Simulation summary

When F-43m gallium phosphide (110) on F-43m aluminum arsenide (110) is calculated with hybrid DFT (HSE06) (remark: this method missed its lab check), the CBM of GaP relative to AlAs is 0.17 eV.
We ran DFT (r2SCAN) on crystalline MoTa/zirconia, interfacial oxygen 7 nm⁻² (remark: a learned potential made the glass) and found that its workfunction of the detached gate metal is 5.278 eV and its unrelaxed work of adhesion is 2.796 J m-2.
We ran r²SCAN+rVV10 with HSE06 band edges on a P4_2/mnm iridium oxide (100)/Amm2 potassium niobate (010) stack (remark: this method failed a lab check: a barrier's change between two metals on one substrate) and found that its electron injection barrier is 0.56 eV and its hole injection barrier is 2.73 eV.
We ran DFT (r2SCAN) on a ruthenium aluminide/indium phosphide (001) stack and found that its specific interface energy γi is 0.84 J m-2.
We ran r²SCAN+rVV10 on Ir(111) on Re-ended ReB2(0001) (rhenium diboride structure) and found that its ideal work of separation (W_sep) is 5.68 J m-2, its interfacial work of adhesion (bounded above by 2γ of the metal) is 5.68 J m-2, its wetting angle θ is 17 ° and its interfacial distance is 2.23 Å.
When TaRh3 on InGaAs2(110) is calculated with DFT (r2SCAN), the specific interface energy γi is 0.85 J m-2.
When crystalline Rh3Pt/alumina, interfacial oxygen 2 nm⁻² is calculated with r²SCAN with HSE06 band edges (remark: a learned potential made the glass; doubtful), the hole injection barrier is 2.944 eV.
When a Fm-3m copper(111)/Cmcm Ca3VN3(010) stack is calculated with r²SCAN+rVV10 with HSE06 band edges (remark: this method failed a lab check: a barrier's change between two metals on one substrate), the electron injection barrier is 1.21 eV and the hole injection barrier is 0.70 eV.
When BL ScHCl is calculated with r²SCAN+rVV10 (remark: this method failed a lab check: normal stiffness), the normal interface stiffness (Knn) is 51.3 GPa/nm.
When Ni(111) on La2SiO5(−101) (X1 oxyorthosilicate structure) is calculated with r²SCAN+rVV10, the interfacial distance is 1.65 Å.
When P6/mmm tantalum diboride (10-11) covered by P6/mmm LaCu2(10-11) is calculated with r²SCAN+rVV10, the separation work is 2.60 J m-2, the minimum atom–atom distance between film and substrate is 2.06 Å and the work function of LaCu2 minus that of TaB2 is -1.27 eV.
When a P6/mmm LaZn5(10-10)/Cmc2_1 strontium pyroniobate (010) stack is calculated with r²SCAN+rVV10 with HSE06 band edges (remark: this method failed a lab check: a barrier's change between two metals on one substrate), the electron injection barrier is -0.10 eV and the hole injection barrier is 4.15 eV.